Computed values

DD-r2SCAN predicts that interstitial B in monoclinic HfO2 (space group P21/c) (net spin 1 μB at charge +2 and 0 μB at charge +1, in a metastable form at charge +2) (remark: one charge is never the lowest (negative U); the host also self-traps holes; such values missed their lab check) has an emission width at 0 K (hole capture at charge +1) of 0.60 eV.

r2SCAN ΔSCF on r2SCAN+rVV10 geometries gives an O atom (in O4Ru; bonded to Ru; one of 2 alike) of reacted RuO4 (turned into CH3O4Ru (with CH3 from the slab, on Si)) on amorphous SiO2 with 2.1 OSiMe3 and 2.1 OH per nm² (at a coverage of 0.69/nm²) (remark: its lab check passed, but had no case like this; one small patch, and a learned potential made the glass; the surface is metastable, as it has a lower form; other products may be lower) a core-level O 1s binding energy (from the vacuum level of the adsorbate-free surface, calibrated to one measured line) of 536.50 eV, a core-level O 1s binding-energy shift (relative to the substrate's own line) of -1.08 eV, an initial-state part of the O 1s shift (relative to the substrate's own line) of 0.70 eV and a final-state (screening) part of the O 1s shift (relative to the substrate's own line) of -1.78 eV.

optB88-vdW//rev-vdW-DF2 predicts that the CH₃C(O)₂CHC(CH₃)O* + O* → CH₃C(O)₂CHC(CH₂)O* + OH* step on the (101̄1) surface of Ru (remark: the same calculation in rev-vdW-DF2 missed its lab check; the barrier may be too low, as DFT didn't follow the whole path) has an activation barrier from the separately adsorbed reactants of 1.21 eV.

harmonic transition-state theory on r2SCAN+rVV10//rev-vdW-DF2 gives CH₃C(O)CHC(CH₂)O* dissociation to CH₃CCHC(CH₂)O* and O* on the Co/Si-terminated CoSi(100) surface with 15.4 preadsorbed Si atoms per nm² (surface cell area 1.17 nm²) (remark: the same calculation in rev-vdW-DF2 missed its lab check on clean surfaces' barriers; the surface itself rearranges; the layer rearranges into a higher form than its reference, and a lower one may exist; the slab's lower magnetic state isn't used) a log10 of the backward rate constant in s⁻¹ (300 °C, per site at unit coverages) of -0.5.

PBE0-D3(BJ)/SMD//B3LYP-D4 with no outer waters gives the aqueous conversion of [WO2(C2H3O2)2(OH)2]²⁻ (distorted octahedral, singlet, ligand bound by 2 carboxyl O) to [WO3(C2H3O2)2]²⁻ (octahedral, singlet, ligand bound by 3 carboxyl O) (balanced by liquid water; ligand, in any protonation state: acetate) (remark: not checked against measurements) a standard Gibbs energy change at 25 °C of 2.6 kJ/mol.

r2SCAN+rVV10//rev-vdW-DF2 predicts that adsorbed SiH(CH₃)₂ on Co(0001) (remark: the same calculation in rev-vdW-DF2 missed its lab check) has a formation energy (against CH4(g), SiH4(g) and H2(g)) of -1.02 eV.

binary-encounter-Bethe (BEB) theory on Hartree-Fock orbitals with an ωB97M-V threshold gives gaseous CoI2 (name: cobalt diiodide) (remark: not checked against measurements; Hartree-Fock's electronic state may differ from DFT's) an electron-impact ionization rate coefficient (Maxwellian electrons, kT = 2 eV) of 6.3e-16 m³/s, an electron-impact ionization rate coefficient (Maxwellian electrons, kT = 3 eV) of 4.8e-15 m³/s, an electron-impact ionization rate coefficient (Maxwellian electrons, kT = 5 eV) of 2.7e-14 m³/s and an electron-impact ionization rate coefficient (Maxwellian electrons, kT = 10 eV) of 1.2e-13 m³/s.

HSE06 on r2SCAN geometries predicts that an O atom (bonded to 2 In and 2 Ga; 3.68 Å from the defect) at interstitial H (charge +1; as a hydroxyl; nearest metals Zn at 2.3 Å, In at 2.4 Å, Ga at 2.5 Å, Zn at 2.7 Å and In at 3.0 Å) in non-crystalline In–Ga–Zn oxide with [In]:[Ga]:[Zn] = 4:2:3 (remark: such values missed their lab check; a learned potential made the glass; includes a lasting rearrangement of the glass) has a quadrupole coupling C_Q of ¹⁷O of 3.60 MHz.

HSE06 gives substitutional N on the O site in amorphous Ga-Zn-O (Ga:Zn = 1:5) (at an O site with original bond lengths of 1.88 and 1.90 Å (Zn–O) and 1.98 Å (Ga–O)) (remark: a learned potential made the glass; not checked against measurements, and a related check on crystals missed; the RPA puts such levels lower in energy; one site in one model; includes a lasting rearrangement of the glass) a transition level below conduction band (+1/-1) of 0.61 eV.

LDA on r2SCAN+rVV10 geometries gives a free-standing Hf₀.₅Zr₀.₅O₂ slab (parent phase: monoclinic P21/c, orientation: (1̄11), cation layers: 4) (layered order with Hf and Zr each on every other plane, no surface passivation) (remark: not checked against measurements) a surface energy (mean of both faces) of 1.34 J/m2, an energy relative to the bulk monoclinic (P21/c) phase of 460.3 meV per cation and a magnitude of the difference between its faces' vacuum levels of 0.01 eV.

r2SCAN with HSE06 band edges + a polaron self-interaction correction gives Al on Ti's site in Pb2ZrTiO6 (space group R3m) (in the growth that favours it most, with chemical potentials relative to the elements of -6.62 eV for Al and -8.05 eV for Ti) (remark: not checked against measurements) a formation energy with Fermi level at valence band top (charge 0) of 1.73 eV.

rev-vdW-DF2 gives OH* on Br-precovered Mo(110), 5.3 Br nm⁻² (surface cell area 1.12 nm²) a shortest bond from adsorbate O to surface Mo of 2.12 Å and a O-H bond length within the adsorbate of 0.97 Å.

binary-encounter-Bethe (BEB) theory on Hartree-Fock orbitals with an ωB97M-V threshold gives gaseous Ta(SiMe3)F4 (name: tetrafluoro(trimethylsilyl)tantalum) (remark: not checked against measurements; Hartree-Fock's electronic state may differ from DFT's) a peak total electron-impact ionization cross section of 18.1 Å² and an electron energy at the peak of the ionization cross section of 88 eV.

r2SCAN + transition-state theory with a kT/h prefactor predicts that an O vacancy near the interface of a HfO₂ and SiO₂ bilayer on Si(001), HfO₂ outermost (0.3 Å into the Si from interface 1, the upper (001) face of Si against SiO2, total charge 0, reaction: among the atoms of Si-Si + HCl, a step that breaks Si-Si, Hf-Cl and O-H and forms Si-H, Si-Cl and Si-H) (remark: one path at one site in one model; a more direct path may be much lower; an end point may not be fully relaxed; more than one step, with one saddle converged; not checked against measurements) has a log10 of the zero-point-corrected forward rate per second (at 125 °C) of -8.3 and a log10 of the zero-point-corrected forward rate per second (at 400 °C) of 0.6.

transition-state theory on r2SCAN+rVV10 gives the reaction [C6H5N]H* + Ru(EtCp)(dmpd) → [C6H5N]Ru(EtCp)* + Hdmpd (Ru(EtCp)(dmpd) = (2,4-dimethylpentadienyl)(ethylcyclopentadienyl)ruthenium) at a full inhibitor layer of aniline (bound by aniline → C6H6N* + ½ H2; 4.5 per nm²) on bare TiN(100) surface (1.78 nm² slab cell, gas phase at 10 Pa) (remark: not checked against measurements; from a constrained structure, not a true saddle; its electronic state is in doubt; with estimated vibrations) a log10 of the prefactor of the reaction from the adsorbed state in s⁻¹ (250 °C) of 13.6 and a log10 of the rate constant of the reaction from the adsorbed state in s⁻¹ (250 °C) of -54.5.

HSE06 on r2SCAN+rVV10 geometries gives a free-standing (110) film of 8 cation layers cut from polar orthorhombic (Pca21) ZrO2 (polar axis c, at -3% biaxial strain, bare) (remark: not checked against measurements; it may have no barrier to the lower form; only metastable) a surface energy (mean of both faces, relative to the equally strained crystal) of 1.67 J/m2, an energy relative to the bulk monoclinic (P21/c) phase without strain of 599.5 meV per cation and a magnitude of the difference between its faces' vacuum levels of 0.91 eV.